Simulation summary

HSE gives N on O's site in hexagonal La2O3 in P-3m1 (charge 0, spin 1/2, on the O site with 6 La at a mean 2.73 Å, about D3d symmetry, nucleus: La with 7 O at 2.36 to 2.74 Å, 4.78 Å from the atom with the most spin, mean of 6 alike) (remark: the isotropic part lacks core polarization) an A_iso(¹³⁹La) of 0.48 MHz and a b(¹³⁹La) (A∥ = a_iso + 2b) of 0.21 MHz.